Simulation summary

At the r2SCAN meta-GGA level, HfNb2Re3 in P4/mmm shows a number of electrons in occupied 5d states per Hf atom of 3.1, a hafnium 5d band centre (filled states only, Fermi level at zero) of -2.42 eV, a number of electrons in occupied 4d states per Nb atom of 4.2, a niobium 4d band centre (filled states only, Fermi level at zero) of -2.83 eV, a number of electrons in occupied 5d states per Re atom of 6.0 and a rhenium 5d band centre (filled states only, Fermi level at zero) of -2.43 eV.

At the r²SCAN+rVV10 level, CsIn7S9 in Pmmn shows a number of electrons in occupied 5p states per Cs atom of 6.0, a Cs 5p-band center vs. VBM (occupied states) of -8.01 eV, a number of electrons in occupied 5s states per In atom of 1.0, an In 5s-band center vs. VBM (occupied states) of -5.32 eV, a number of electrons in occupied 5p states per In atom of 1.6 and a number of electrons in occupied 3p states per S atom of 4.7.

At the r2SCAN meta-GGA level, Ag2IrLa3 in Cmmm shows a number of electrons in occupied 5d states per La atom of 2.3, a lanthanum 5d band centre (filled states only, Fermi level at zero) of -2.15 eV, a number of electrons in occupied 4f states per La atom of 0.2, a lanthanum 4f band centre (filled states only, Fermi level at zero) of -1.85 eV, a number of electrons in occupied 5d states per Ir atom of 8.0 and an iridium 5d band centre (filled states only, Fermi level at zero) of -2.46 eV.

According to r2SCAN meta-GGA, Mn3Ni12Zr in P4/mmm has a number of electrons in occupied 4d states per Zr atom of 3.3, a zirconium 4d band centre (filled states only, Fermi level at zero) of -3.24 eV, a number of electrons in occupied 3d states per Mn atom of 5.7, a manganese 3d band centre (filled states only, Fermi level at zero) of -2.61 eV, a number of electrons in occupied 3d states per Ni atom of 8.8 and a nickel 3d band centre (filled states only, Fermi level at zero) of -2.12 eV.